Computed values

Crystal & Symmetry & Method & Remark & Optical absorption edge at 1 μm⁻¹ (direct transitions only) [eV] & Calculated E_onset − E_g [eV] & Optical absorption edge at 10 μm⁻¹ (direct transitions only) [eV] & Coefficient of direct absorption for 589 nm light [per μm] & Maximum theoretical PV efficiency for a 0.5-micrometer-thick absorber (direct absorption only) [%] \\
\hline
NbAsO4 & P-1 & r2SCAN shifted to the HSE06 gap & - & 3.52 & 0.13 & 3.81 & 0.00 & 1.2 \\
YBiSiO5 & Pbca & r2SCAN shifted to the HSE06 gap & - & 5.29 & 0.03 & 5.46 & 0.00 & 0.0 \\
Ag2SiF6 & C2/m & r2SCAN shifted to the HSE06 gap & - & 5.19 & 0.63 & 6.99 & 0.00 & 0.0 \\
Ba2IBrF2 & P4mm & r2SCAN+rVV10 shifted to the HSE06 gap & - & 5.69 & 0.26 & 6.58 & 0.00 & 0.0 \\
CaMgSi2O6 & C2/c & r2SCAN shifted to the HSE06 gap & - & 7.05 & 0.68 & 8.22 & 0.00 & 0.0 \\
Sm6WO12 & R-3 & r2SCAN shifted to the HSE06 gap & 4f levels left out & 4.46 & 0.06 & 4.98 & 0.00 & 0.0 \\
RbMgRhCl6 & P312 & r2SCAN+rVV10 shifted to the HSE06 gap & - & 3.66 & 0.02 & 3.73 & 0.00 & 0.7 \\
SmBiW2O9 & Pnma & r2SCAN shifted to the HSE06 gap & 4f levels left out & 4.52 & 0.12 & 5.02 & 0.00 & 0.0 \\
C8H8N4S & P-1 & r2SCAN+rVV10 shifted to the HSE06 gap & - & 3.47 & 0.13 & 3.49 & 0.00 & 1.3 \\
FrBrCl3 & P1 & r2SCAN+rVV10 shifted to the HSE06 gap & - & 3.67 & 0.09 & 3.73 & 0.00 & 0.7 \\
C8H23AgN2O5 & P-1 & r2SCAN+rVV10 shifted to the HSE06 gap & - & 5.67 & 0.55 & 6.90 & 0.00 & 0.0 \\
C27H28AsI2PPd & P1 & r2SCAN+rVV10 shifted to the HSE06 gap & - & 2.95 & 0.07 & 2.95 & 0.00 & 4.9 \\